Computed values

According to SCAN, the (0001) surface of low quartz (SiO2) (slab thickness = 12.9 Å) (remark: doubtful: it includes the strain energy of another functional's geometry) has a γ_surf of 2.5 J/m². In the lab, SiO2 (quartz, P3121) shows a mean surface energy of 0.78 J/m² (powder).

At the PBE level, a cubic NbC(110) slab (slab thickness = 11.0 Å) (remark: doubtful: it includes the strain energy of another functional's geometry) shows a γ_surf of 3.0 J/m². When NbC (Fm-3m) is measured, the mean surface energy is 2.35 J/m².

At the PBEsol level, the (0001) surface of h-MgO in P63/mmc (6.3 Å film) (remark: doubtful: it includes the strain energy of another functional's geometry) shows a γ_surf of 0.9 J/m². As measured, MgO (Fm-3m) has a mean surface energy of 0.957 J/m² (surface free energy, from surface enthalpy and entropy, powder heat capacity calorimetry).

According to PBE, the (010) surface of orthorhombic BaCl2 in Pnma (7.1 Å film) has a γ_surf of 0.2 J/m².

According to PBE, a rhombohedral ScGaN2(10-10) slab in R-3m (slab thickness = 5.4 Å) (remark: doubtful: the cells may differ in a second way, such as a distortion that only some of them made, so their differences needn't come from the stated change) has a γ_surf of 1.3 J/m².

At the LDA level, a cubic PdMg3(111) slab in Pm-3m (slab thickness = 4.8 Å) (remark: doubtful: it includes the strain energy of another functional's geometry) shows a γ_surf of 1.1 J/m².

At the PBE level, a monoclinic ZrTiO4(100) slab in P2_1 (slab thickness = 4.8 Å) (remark: doubtful: it includes the strain energy of another functional's geometry) shows a γ_surf of 1.1 J/m².

At the LDA level, the (10-10) surface of wurtzite CdTe in P63mc (15.7 Å film) shows a γ_surf of 0.3 J/m².

At the PBEsol level, an orthorhombic VNbO4(100) slab in Imm2 (slab thickness = 3.9 Å) shows a γ_surf of 0.5 J/m².

According to PW91, an orthorhombic Ga2NP(100) slab in Pmn2_1 (slab thickness = 3.5 Å) (remark: doubtful: it includes the strain energy of another functional's geometry) has a γ_surf of 0.6 J/m².

According to PET-OMAD-S (machine-learned potential), a trigonal Sn3C2Ge(11-20) slab in P3m1 (slab thickness = 5.6 Å) has a γ_surf of 0.8 J/m².

According to PBE, a monoclinic RuPtGeSi(001) slab in P2_1 (slab thickness = 9.8 Å) has a γ_surf of 1.1 J/m².

At the r2SCAN level, a fcc Pd(110) slab (slab thickness = 16.4 Å) (remark: doubtful: it includes the strain energy of another functional's geometry) shows a γ_surf of 1.9 J/m². When Pd (fcc, Fm-3m) is measured, the mean surface energy is 2.1 J/m².

At the PBE level, an orthorhombic GaAl2As3(100) slab in Imm2 (slab thickness = 4.1 Å) shows a γ_surf of 0.5 J/m².

At the PBE level, a m-LaNbO4(010) slab (slab thickness = 17.1 Å) (remark: doubtful: it includes the strain energy of another functional's geometry) shows a γ_surf of 0.9 J/m².

According to EAM (force field), a monoclinic W4Mo(110) slab in C2/m (slab thickness = 12.7 Å) has a γ_surf of 2.9 J/m².

At the MACE-MPA-0 (machine-learned potential) level, a trigonal Cd3SSe2(10-10) slab in P-3m1 (slab thickness = 6.8 Å) shows a γ_surf of 0.4 J/m².

According to MACE-MPA-0 (machine-learned potential), the (11-20) surface of InGaNSb in R3m (5.8 Å film) has a γ_surf of 0.4 J/m².

At the PET-OMat-S (machine-learned potential) level, the (110) surface of zinc-blende CdSe in F-43m (8.7 Å film) shows a γ_surf of 0.3 J/m².

At the EAM (force field) level, the (010) surface of W3Mo2 in Fmmm (6.7 Å film) shows a γ_surf of 2.4 J/m².

According to PBEsol, the (11-20) surface of BaAlSiH in P3m1 (10.8 Å film) has a γ_surf of 0.9 J/m².

At the PBEsol level, the (100) surface of LaPd2Ge2 in I4/mmm (8.7 Å film) shows a γ_surf of 1.3 J/m².

According to PBEsol, a monoclinic CoNiGeSi(010) slab in P2_1/m (slab thickness = 9.8 Å) has a γ_surf of 2.0 J/m².

At the PBE level, a tetragonal Li4NF(001) slab in I4_1/a (slab thickness = 9.8 Å) (remark: doubtful: it includes the strain energy of another functional's geometry) shows a γ_surf of 0.7 J/m².